First-principles data

formula; space group; system; theory; remark; result
gas-phase reaction Fe(CO)4(OH2) → Fe(CO)3(OH2) + CO; -; -; a collision-limit estimate on CCSD(T)//PBE0-D3(BJ); "not checked against measurements; a ground state's spin is unsure; a large T1 diagnostic; the program warned about an electronic state"; "upper bound on log10(k∞/s⁻¹) at 200 °C 6.4; upper bound on log10(k∞/s⁻¹) at 300 °C 8.6; upper bound on log10(k∞/s⁻¹) at 400 °C 10.2"
CH3CHNHCH3* dissociation to CH3CNHCH3* + H* at the (111) surface of rhodium; -; -; RPBE//rev-vdW-DF2; -; intrinsic activation energy of the surface step, from the adsorbed reactant 0.63 eV
bare W(110) slab; -; "reaction [C2H5O]* + HfI4 → I* + [C2H5O]HfI3 at a full inhibitor layer of ethanol (bound by EtOH → C2H5O* + ½ H2; 6.7 per nm²), less one molecule per cell,, surface cell area 1.48 nm², p = 10 Pa"; transition-state theory on rev-vdW-DF2//r²SCAN+rVV10; "not checked against measurements; a lower path may exist; from a constrained structure, not a true saddle; the reference layer relaxed to a lower form; the separated products may be too high; the top may be a constrained point on the way into the layer; with estimated vibrations"; "log10(net TOF / s⁻¹) at 150 °C, without competing reactions -20.1; log10(net TOF / s⁻¹) at 250 °C, without competing reactions -16.5; log10(net TOF / s⁻¹) at 350 °C, without competing reactions -14.0"
adsorbate-free Si(001)-2×1 with one P atom on the nearest crystallographically similar top site not bonded to the site; -; reaction GeH4(g) → GeH3* + H* (dissociative adsorption) at the two atoms of one dimer (bare Si and bare Si), lateral cell area of 2.36 nm²; transition-state theory on HSE06-D3(BJ)//r²SCAN+rVV10; r2SCAN+rVV10 missed its lab check on barriers; "log10(rate/s⁻¹) per free site from the gas at 1 Torr, 400 °C 3.7; log10(rate/s⁻¹) per free site from the gas at 1 Torr, 600 °C 3.6; log10(rate/s⁻¹) per free site from the gas at 1 Torr, 800 °C 3.5; log10(rate/s⁻¹) per free site from the gas at 1 Torr, 1000 °C 3.5; log10 of the rate constant in s⁻¹ from the adsorbed state at 400 °C 10.0; log10 of the rate constant in s⁻¹ from the adsorbed state at 600 °C 10.5"
alpha-quartz silica; -; H–Ge complex (H(i)–Ge(Si)), charge -1, C1 symmetry, local vibrational mode: the 2nd highest of 2, a bend or wag of H across its bond to O, in a phonon gap; r2SCAN; the structure may be metastable in r2SCAN; "kinetic energy distribution (KED) fraction for the H atom in the defect 0.46; mode kinetic energy fraction on O at 0.98 Å from the defect's H 0.29; fractional contribution to the mode kinetic energy from a Si atom in the neighbourhood of the defect 0.14; angle between the c axis and the displacement of the defect H atom 68 degrees"
copper; No. 225; jump of one solute Ti atom into a neighboring Cu vacancy, jump vector (0, 0.5, 0.5) in fractional coordinates, jump length 2.53 Å; PBEsol; not checked against measurements; activation barrier for the jump 0.42 eV
bare Ru(0001) slab; -; "reaction [C2H5O]* + Hf(NEtMe)4 → NEtMe* + [C2H5O]Hf(NEtMe)3 (Hf(NEtMe)4 = tetrakis(ethylmethylamido)hafnium) at a full inhibitor layer of ethanol (bound by EtOH → C2H5O* + ½ H2; 5.7 per nm²), less one molecule per cell,, surface cell area 1.57 nm², p = 10 Pa"; transition-state theory on optB88-vdW//r²SCAN+rVV10; "not checked against measurements; an unconfirmed saddle; the top may be a constrained point on the way into the layer; with estimated vibrations"; log10 of the first-order rate constant for reaction of the adsorbed species, in s⁻¹, at 250 °C -4.8
a-InGaZnO4 (low density, 5.53 g/cc); -; "H atom (neighbours Zn at 1.79 Å (which has 4 O), In at 2.43 Å (5 O); nearest O at 2.14 and 2.25 Å) with the most spin in its sphere at interstitial H (charge 0; as H on metal; nearest metals Zn at 1.8 Å, In at 2.4 Å, Zn at 2.5 Å, In at 2.9 Å and Ga at 3.2 Å)"; HSE06 on r²SCAN geometries; "a learned potential made the glass; this form is never the stable one in HSE06"; s-projected atomic spin population (PAW sphere) 0.274 electrons